Computed values

We ran PW91 on ordered Cd0.5Mg0.5S0.5Se0.5 [P3m1] and found that its calculated smallest direct gap is 1.362 eV.
When YNbSe2Te2 [P-6m2] is calculated with PET-MAD-S 1.6 (machine-learned potential) (remark: doubtful: it includes the strain energy of another functional's geometry), the formation energy is -0.96 eV per atom.